| Crystal | Space group | Theory | Result |
|---|---|---|---|
| ZnBa₂ | I4/mcm | LDA | formation enthalpy -0.05 eV atom⁻¹ |
| NbSc₂LiO₆ | R3 | r²SCAN+D3(BJ)-ATM | mean high-frequency relative permittivity 4.292; directionally averaged long-wavelength refractive index 2.072; optical anisotropy Δn (ne − no) -0.070 |